{"formula": "ordered Hf0.5Zr0.5NbSi2", "sg": "Pmmm", "xc": "PET-MAD-S 1.6 (machine-learned potential)", "formation energy [eV/atom]": -0.38}
{"formula": "Ba2C", "sg": "R-3m", "case": "cell parameters taken from Ba2N", "xc": "PBE+D3(BJ)", "mean Fermi velocity [10⁵ m/s]": 1.811}